First-principles data

At the GGA-PBEsol level, ordered In0.4Ga0.4Al0.2As [R3m, rhombohedral] (R3m chemical order, 14% hetero-pairs) shows an energy relative to the R3m order with 43% unlike pairs of -0.515 meV/atom.
At the HSE level, Al4Ga3P7 [R3m, rhombohedral] (R3m chemical order, 14% hetero-pairs) (remark: doubtful: it includes the strain energy of another functional's geometry) shows an energy relative to the R3m order with 43% unlike pairs of -1.132 meV/atom.